When the S_Sn + Sn_S antisite pair in cubic tin disulfide (space group Fd-3m, No. 227) (charge: 0) is calculated with r2SCAN meta-GGA (remark: ends as another defect, in which an exchanged atom lies far from the site that it was given), the energy cost of swapping two nearby atoms is 4.13 eV.